a-Al2O3/a-InGaZnO4 stack, O atom (bonded to 1 N at 1.29 Å and 1 In at 2.21 Å with an angle of 122°; bonded to the added N; 4.1 Å into the amorphous InGaZnO4 from the interface) at an O vacancy with added N (charge +4; spin moment 1 μB; 3.4 Å into the amorphous InGaZnO4 from the interface) in a stack
functional: DFT-HSE06
remark: one small model of the interface; includes a wider rearrangement of the stack; an unsure alignment; atoms move off their sites; the defect has rebonded away from its first site
O IAO charge (ground state): -0.40 e